Calculated properties

With MACE-MPA-0 (machine-learned potential), we obtain for In3P2As in I-4m2 an average volume per atom of 27.6 Å3/atom. Calculations on Co2NiPdSi4 in #1 ((1+1) SL) with PET-OMat-S (machine-learned potential) yield a Debye characteristic temperature from elastic data of 449.3 K.